Calculated properties

| Crystal | Symmetry | System | Method | Mean nearest-neighbor separation [Å] | Slab thickness between the outermost nuclei [Å] | Smallest interatomic separation [Å] |
|---|---|---|---|---|---|---|
| CoSiTi(010) slab | Pnma | 5.5 Å slab | PBEsol | 2.349 | 3.894 | 2.279 |
| Ag₂NiSn(100) slab | Pmn2₁ | 6.8 Å slab | PBEsol | 2.714 | 4.807 | 2.595 |
| Nb₃Te₄(0001) slab | P6₃/m | 5.5 Å slab | PBE | 2.745 | 4.280 | 2.647 |
| body-centered cubic Sr(001) slab | - | 16.3 Å slab | r2SCAN | 4.173 | 14.61 | 4.149 |